First-principles data

formula, symmetry, system, method, remark, ΔE_sub [eV]
Al6CuLa2Si4, "R-3m, no. 166", "Ca replacing La, substitution level 1/8", DFT-r2SCAN, -, 0.54
ReWNb2Se8, "Pmm2, no. 25", "Sb replacing Se (site 3 of 4), substitution level 1/16", r2SCAN+D3(BJ), doubtful, 0.95
Ta3Al2C, P4132, "Cd substituting for Al, 1 in 8", N12, -, 1.29
La4Sr, "I4/mmm, no. 139", "Ta replacing Sr, substitution level 1/5", DFT-r2SCAN, -, 2.49
CaMn2I6, P-31m, "Se substituting for I, 1 in 18", DFT-r2SCAN, doubtful: it includes the strain energy of another functional's geometry, 1.41
ordered Hf0.8Zr0.2Se1.2Te0.8, "P3m1, no. 156", "Sb replacing Te (site 2 of 4), substitution level 1/12", PET-OMat-S (machine-learned potential), doubtful: it includes the strain energy of another functional's geometry, 1.44
Ti5HfN5, "P-1, no. 2", "C replacing N (site 1 of 3), substitution level 1/15", DFT-HSE06, -, 1.55
ordered NbAs0.5P0.5, "C2, no. 5", "Ta replacing Nb (site 5 of 5), substitution level 1/16", DFT-PBEsol, -, 0.20
wolframite-type scandium tantalate, "P2/c, no. 13", "Se replacing Sc, substitution level 1/4", SevenNet-0 (machine-learned potential), -, 9.36
Ga4Pd3IrY2, "P-4m2, no. 115", "Al replacing Ga (site 2 of 3), substitution level 1/12", BLYP, doubtful: it includes the strain energy of another functional's geometry, -0.58
CrMo2S2Se4, "P3m1, no. 156", "Sb replacing Se (site 2 of 4), substitution level 1/16", DFT (LDA), doubtful: it includes the strain energy of another functional's geometry, 3.02
NbMo4, I4/m, "Zr substituting for Nb, 1 in 5", DFT-PBEsol, -, 0.22
MgCaGe, "P4/nmm, no. 129", "As replacing Ge, substitution level 1/8", TM, doubtful: it includes the strain energy of another functional's geometry, -0.61
Cd2SPo, "I-42d, no. 122", "Bi replacing Po, substitution level 1/8", DFT-r2SCAN, -, 1.63
Bi2MnGeS6, "R3, no. 146", "Mg replacing Bi (site 1 of 2), substitution level 1/6", r2SCAN+rVV10, not the ground state; doubtful: it includes the strain energy of another functional's geometry, -2.01
Al2PBi, "I-42d, no. 122", "Si replacing P, substitution level 1/8", r2SCAN+SOC, -, 1.98
Zn7AgBa2, "P-4m2, no. 115", "Al replacing Zn (site 3 of 5), substitution level 1/28", MACE-MPA-0 (machine-learned potential), -, -0.07
Ca2LaIn9, P4/mmm, "Sc substituting for Ca, 1 in 4", WC, doubtful: it includes the strain energy of another functional's geometry, 0.13
SnAlRu3Y, "P-6m2, no. 187", "Cd replacing Al, substitution level 1/6", DFT-PBEsol, -, 1.98
infinite-layer CuSrO2, "P4/mmm, no. 123", "Sn replacing Cu, substitution level 1/8", DFT-r2SCAN, doubtful, -0.84
La2CaSi2, "P4/mbm, no. 127", "Zn replacing Si, substitution level 1/12", SG4, -, 1.47
PtSn2VSe8, "P2/m, no. 10", "Bi replacing Se (next to 1 Pt and 2 Sn), substitution level 1/16", rVV10, -, 0.62
Al4In3MgSr2, "P-4m2, no. 115", "Ga replacing Al (site 1 of 3), substitution level 1/16", TM, doubtful: it includes the strain energy of another functional's geometry, -0.27
Mg4IrPtSn2, P-6m2, "Mn substituting for Ir, 1 in 4", DFT (LDA), doubtful: it includes the strain energy of another functional's geometry, 2.77